Calculated properties

- TiNiAs (space group No. 62): r2SCAN optical dielectric constant (real part, 633 nm) 5.2, optical dielectric constant (imaginary part, 633 nm) 23
- Sr3Au2Zn3 (space group No. 63): r2SCAN optical dielectric constant (real part, 633 nm) -10, optical dielectric constant (imaginary part, 633 nm) 8.7
- ScZrW4 (space group No. 216): r2SCAN optical dielectric constant (real part, 633 nm) 6.1, optical dielectric constant (imaginary part, 633 nm) 31
- LaZn3 (space group No. 166): r2SCAN optical dielectric constant (real part, 633 nm) -9.2, optical dielectric constant (imaginary part, 633 nm) 24
- Y4ZrSb5 (space group No. 87): r2SCAN+rVV10 optical dielectric constant (real part, 633 nm) 9.3, optical dielectric constant (imaginary part, 633 nm) 13
- Ir3Se8 (space group No. 148): r2SCAN optical dielectric constant (real part, 633 nm) 20, optical dielectric constant (imaginary part, 633 nm) 9.7
- δ-yttrium(II) hydride (space group No. 225): r2SCAN optical dielectric constant (real part, 633 nm) 4.1, optical dielectric constant (imaginary part, 633 nm) 0.67
- Ti4GeN2S (space group No. 187): r2SCAN optical dielectric constant (real part, 633 nm) -4.4, optical dielectric constant (imaginary part, 633 nm) 22